Task: estimate the r2SCAN on HSE06 geometries result for Lu on Hf's site next to Si on Hf's site in monoclinic HfO2 (space group P21/c) (charge 0, spin 1/2, about C1 symmetry, nucleus: Si with 5 O at 1.67 to 1.84 Å, part of the defect, 2.95 Å from the atom with the most spin) (remark: a lower, rearranged state exists).
Answer: site spin magnetisation (Voronoi-cell integration) -0.005 electrons

Q: What does DFT-r2SCAN give for the magnesium–boron complex (Mg_Ga–B_Ga) in hexagonal GaN (charge 0, C1 symmetry, local vibrational mode: the 7th highest of 9, in a phonon gap) (remark: its lab check passed, but had no case like this)?
A: The harmonic vibrational frequency shift on substituting ¹⁰B for the defect's ¹¹B is 4.0 1/cm.

Task: estimate the RPBE//rev-vdW-DF2 result for the surface reaction AlI₃(ads) + NiCl₂(ads) → AlClI₃(ads) + NiCl(ads) on Al-terminated NiAl(100) (remark: this method puts whole depositions too far uphill; an adsorbate has partly split).
Answer: surface reaction energy ΔE, each adsorbate in its own cell -0.16 eV

Q: What does RPBE//rev-vdW-DF2 give for NH₂NH on N(CH₃)₂-precovered Mo(321) (3.6 N(CH₃)₂/nm²) (supercell area of 1.11 nm²) (remark: the same calculation in rev-vdW-DF2 missed its lab check on clean surfaces)?
A: The ΔE_form (ref. NH₃(g) and H₂(g)) is 1.35 eV and the shift in adsorption energy vs. the clean surface (positive if weaker) is 0.82 eV.

Q: What does HISS give for an O dangling bond backed by one Al near the amorphous Al₂O₃/monolayer MoS₂ interface (0.9 Å into the amorphous Al2O3 from interface 2, total charge 0, reaction: O-H → bare O + H on a nearby anion) (remark: one path at one site in one model; a route with other bond changes is lower; not checked against measurements)?
A: The activation energy of the forward reaction is 3.85 eV.

Task: estimate the rev-vdW-DF2//r2SCAN+rVV10 result for the reaction O-H* + Ti(NMe2)4 → O-Ti(NMe2)3* + HNMe2 (first ligand exchange) on Si(111), with one OH on each top Si atom (1.15 nm² cell) (remark: r2SCAN+rVV10 missed its lab check on barriers; the saddle may be that of another motion).
Answer: forward barrier relative to an intermediate 0.10 eV, E(TS) − E(separated reactants) -0.79 eV, backward activation energy from the adsorbed product complex 0.96 eV and overall energy barrier including desorption (largest rise from any state to a subsequent one) 0.49 eV

Q: What does PW6B95-D3(BJ)//ωB97X-D3(BJ) give for the gas-phase ligand exchange YCl3 + SiH2Cl2 → YHCl2 + SiHCl3 (remark: not checked against measurements)?
A: The enthalpy of reaction at 298 K is 139.7 kJ mol⁻¹.

Q: What does CCSD(T) with measured sublimation enthalpies give for the reaction Ni(Me-amd)2(g) + 2 N2H4(g) → Ni(s) + 8 HCN(g) + 9 H2(g) (Me-amd: N,N'-dimethylacetamidinate)?
A: The reaction enthalpy at 298 K is 7.63 eV.

Q: What does DFT-HSE06 give for interstitial zinc diffusion in 3C-GaP (path: the lowest for long-range travel, charge +2) (remark: not checked against measurements)?
A: The E_m is 0.66 eV, the activation volume for migration (positive when the barrier increases with pressure) is 0.0 Å^3, the strain derivative of the migration barrier for biaxial strain in the (001) plane (tensile positive) is 0 meV/%, the lower limit over orientations of the slope of hopping barrier versus tensile strain, uniaxial loading along [110] is -9 meV/% and the maximum strain derivative of the migration barrier over orientations, uniaxial stress along [110] (tensile strain positive) is 9 meV/%.

Task: estimate the DFT-r2SCAN result for an O atom (bonded to 2 In and 1 Zn; 2.82 Å from the defect) at an O vacancy with one H 3.7 Å away (charge -1; as H on metal; the missing O was bonded to 1 In and 2 Zn; the metals nearest to the vacant site are Zn at 1.7 Å, In at 1.8 Å, Zn at 1.8 Å, Zn at 3.0 Å and In at 3.4 Å) in amorphous InZnO_x (In/Zn = 2/1) (remark: not checked against measurements; a learned potential made the glass; it may ionize in a larger cell; metals trap two of the electrons, and in HSE06 such forms are almost never as stable as charge +1; without the cell's charged background, about 0.2 eV higher per unit of positive charge; with the core hole its sign may differ).
Answer: O 1s BE shift (initial state only) vs. mean O BE of the defect-free film -0.56 eV and change in the atom's initial-state O 1s binding energy on introducing the defect -0.16 eV

Task: estimate the r2SCAN on HSE06 geometries result for the yttrium–fluorine complex (Y_Ti–F_O) in anatase TiO₂ (space group I4₁/amd, no. 141) (charge +1, spin 1/2, about C2v symmetry, nucleus: Y with 5 O at 2.14 to 2.33 Å and 1 F at 2.22 Å, part of the defect, 2.33 Å from the atom with the most spin) (remark: a lower, rearranged state exists; the isotropic part lacks core polarization).
Answer: ⁸⁹Y Fermi contact coupling a_iso 5.30 MHz and Y-89 axial HFCC b (A∥ = a_iso + 2b) -0.45 MHz

Task: estimate the DFT-HSE06 result for C on Si's site next to a vacancy of Si in alpha-quartz SiO2 (space group P3221) (charge -3, spin 1/2, about C1 symmetry, nucleus: C with 3 O at 1.20 to 1.35 Å, part of the defect, 8.78 Å from the atom with the most spin) (remark: HSE06, which gave the structure, may spread the hole too far).
Answer: A_iso(¹³C) 0.00 MHz, axial component b of the carbon-13 hyperfine tensor (A∥ = a + 2b) 0.06 MHz and site spin magnetisation (Voronoi-cell integration) 0.000 electrons